Calculated properties

Al4AgRhY2 (#38) | r²SCAN | elastic constant (C44): 44.5 GPa | elastic constant (C55): 57.8 GPa | elastic constant (C66): 90.8 GPa
C8H5NiS5 (#4) | r²SCAN+rVV10 | electron mass (at 16° from [101]): 5.9 m_e | electron mass (along b): 26 m_e | electron mass (at 22° from [10−1]): 28 m_e
AuNa2AsI6 (#146) | r²SCAN+rVV10 | mean Bader charge (Na): 0.86 e | mean Bader charge (Au): 0.02 e | mean Bader charge (As): 0.65 e | mean Bader charge (I): -0.40 e
BeTlCl3 (#12) | r²SCAN+rVV10 shifted to the HSE06 gap | onset of direct absorption at 1 per μm: 5.37 eV | computed onset above band gap: 0.44 eV | onset of direct absorption at 10 per μm: 5.77 eV | direct absorption at 589 nm: 0.00 per μm | efficiency of an ideal solar cell 0.5 μm thick by direct absorption: 0.0 %
Bi4GeS7 (#8) | r²SCAN+rVV10 | mean Bader charge (Bi): 1.36 e | mean Bader charge (Ge): 0.94 e | mean Bader charge (S): -0.91 e
SnAlIn (#216) | r²SCAN | absorption of a small sphere in water (400 to 700 nm): 12 μm²/μm³ | absorption of a small sphere in water (700 to 1350 nm): 1.5 μm²/μm³
V8C3N2 (C2/m) | r²SCAN | permittivity at 633 nm (ε1): 2.7 | permittivity at 633 nm (ε2): 27
Fe2Y3Ge4 (#12) | r²SCAN | electrons per atom (filled shells, Y 4d): 2.2 | band centre from the Fermi level (filled shells, Y 4d): -2.59 eV | electrons per atom (filled shells, Fe 3d): 6.8 | band centre from the Fermi level (filled shells, Fe 3d): -2.50 eV | electrons per atom (filled shells, Ge 4s): 1.4 | band centre from the Fermi level (filled shells, Ge 4s): -9.01 eV